r2SCAN predicts that In₂Sn (space group P6₃/mmc, No. 194) has an electronic density of states near the Fermi level (within about 0.2 eV) of 0.451 states/eV per atom.

r²SCAN+SOC predicts that VTa₂W₃ (space group P4/mmm, No. 123) (constrained to the TiTa₂W₃ lattice) has an electronic density of states near the Fermi level (within about 0.2 eV) of 0.846 states/eV per atom.